Simulation summary

PBE+D3(BJ) gives the (11-20) ordered MgS0.6Se0.4 surface (R3m) (6.2 Å thin film) (remark: doubtful: it includes the strain energy of another functional's geometry) a surface energy γ of 0.74 J m⁻².
DFT-LDA predicts that the (100) ordered PdGe0.5Si0.5 surface (Pmn21) (5.2 Å thin film) has a DOS within ~0.2 eV of EF of 0.375 states/eV per atom.
GGA-PBEsol gives ordered AlP0.2As0.8 (Imm2) a volume per atom of 22.4 A^3/atom.
GGA-PBE predicts that the neutral hydrogen interstitial in perovskite rubidium manganese fluoride (30-site supercell) has a net spin magnetisation per cell of 1 μ_B and a largest local spin magnetic moment μ_spin of 3.974 μ_B.
GGA-PBEsol gives the (001) wolframite-type magnesium tungstate surface (P2/c) (10.0 Å thin film) a computed band gap of 3.45 eV. As measured, bulk MgWO4 (wolframite, P2/c) has a band gap of 4.06 eV (direct, optical absorption).
GGA-PBEsol gives the (001) face of WMo2 intermetallic (Fmmm) (13.4 Å thin film) a surface energy γ of 3.15 J m⁻².
GGA-PBE predicts that the (10-10) ε-tantalum nitride surface (P-62m) (10.5 Å thin film) has a DOS within ~0.2 eV of EF of 0.415 states/eV per atom.
GGA-PBE predicts that a neutral N vacancy (next to 1 Ge and 2 Si) in Ge3Si3N8 (P-6) (28-atom cell, from the pure elements) has a defect formation enthalpy ΔHf of 4.20 eV.
r2SCAN meta-GGA gives the (010) surface of Ta5NbC3N3 (Amm2) (4.5 Å film) a WF of 4.49 eV.
DFT-LDA gives hafnium substituting for zirconium in C15b Cu5Zr (sublattice concentration 1/4) a DOS within ~0.4 eV of EF of 0.455 states/eV per atom.
GGA-PBEsol gives gallium substituting for germanium in molybdenum aluminum germanide MoAlGe (P3212) (sublattice concentration 1/9) a unit-cell parameter a of 4.807 Å, a c of 6.660 Å, an average bond length at the dopant site (10 nearest neighbors) of 2.712 Å and a change in cell volume per atom of 0.151 %.
PET-MAD-S 1.6 (machine-learned potential) gives TiVGe2Si2 (F222) an enthalpy of formation of -0.35 eV atom⁻¹.
GGA-PBEsol gives the (110) surface of NaLiO4 (P2/m) (5.1 Å film) a WF of 4.80 eV.
PBE+D3(BJ) gives niobium substituting for hafnium in CdI2-type hafnium diselenide (sublattice concentration 1/9) a unit-cell parameter a of 3.681 Å, a c of 6.077 Å, an average bond length at the dopant site (6 nearest neighbors) of 2.620 Å and a change in cell volume per atom of -2.178 %.
DFT-LDA predicts that the (10-10) face of cobalt nickel silicide CoNi2Si6 (P-3m1) (6.5 Å thin film) (remark: doubtful: it includes the strain energy of another functional's geometry) has a surface energy γ of 2.01 J m⁻².
GGA-PBE gives CoNiAsP (Pmm2) a computed band gap of 0.00 eV.
MACE-MPA-0 (machine-learned potential) gives the magnesium cadmium zinc telluride MgCd2ZnTe4 (I-4) a bulk modulus B0 of 36 GPa.
PBE0@PBE gives NbSbO5 (Cc) a computed width of the largest electronic gap close to EF of 4.517 eV and a computed energy of the lowest unoccupied state relative to the highest occupied state of 4.517 eV.
DFT-LDA predicts that S substituting for N in Ti4C3N (R-3m) (1 in 4) (remark: doubtful: it includes the strain energy of another functional's geometry) has a substitution energy of 2.46 eV.
SevenNet-l3i5+D3(BJ) (machine-learned potential) gives a neutral oxygen interstitial in gallium aluminum oxide GaAlO3 (R3) (relative to the pure elements, supercell of 40 atoms) a defect formation enthalpy ΔHf of 2.21 eV.
DFT-LDA predicts that a neutral barium vacancy defect (site 1 of 2) in 1:2 ordered perovskite barium magnesium niobate (30-site supercell) has a net spin magnetisation per cell of 1.964 μ_B and a largest local spin magnetic moment μ_spin of 0.363 μ_B.
PBE+D3(BJ) gives ordered Li2Se0.25S0.75 (Pm-3m) a hole effective mass (harmonic mean over directions) of 0.672 mₑ.
GGA-PBEsol gives the (111) surface of VPt3 (Pm-3m) (13.6 Å film) a DOS within ~0.2 eV of EF of 1.200 states/eV per atom, a DOS spin polarization near EF of 64.08 % and a largest local spin magnetic moment μ_spin of 1.402 μ_B.
GGA-PBEsol predicts that neutral titanium on the gold site in beta-AuTi3 (Pm-3n) (32-site supercell) has a DOS within ~0.4 eV of EF of 1.213 states/eV per atom.